First-principles data

Crystal  Space group  Theory  Result
CaZn10In  Pmmm  DFT (r2SCAN)  computed Eg 0.0 eV
monoclinic CaV2TeO8  C2/m  DFT (r2SCAN)  2p orbital population per O atom (occupied states) 4.9; occupied O 2p band centre relative to the VBM -3.39 eV
monoclinic Ni4PdCu  C2/m  DFT (r2SCAN)  volume 11 Å3/atom
tetragonal VRhPdZn  P4mm  DFT (r2SCAN)  3d orbital population per V atom (occupied states) 3.8; occupied V 3d band centre relative to EF -2.14 eV; 4d orbital population per Rh atom (occupied states) 8.4; occupied Rh 4d band centre relative to EF -2.99 eV; 4d orbital population per Pd atom (occupied states) 9.4; occupied Pd 4d band centre relative to EF -3.52 eV
Ca3Ir2Ge3  Cmcm  DFT (r2SCAN)  average Bader volume of Ca 13.9 Å^3; average Bader volume of Ir 27.4 Å^3; average Bader volume of Ge 23.8 Å^3
ScAuGa  Pnma  DFT (r2SCAN)  interband ε2 averaged over 800–2500 nm 26
Ca2Rh12Si7  P-3  DFT (r2SCAN)  L* value 79; a* 0.00; b* 4; C*ab 4
YPdScSe3  Cmcm  r2SCAN shifted to the HSE06 gap  index of refraction along a at a wavelength of 589 nm 4.01; nb(589 nm) 4.41; refractive index for 589 nm light polarised parallel to the c-axis 4.67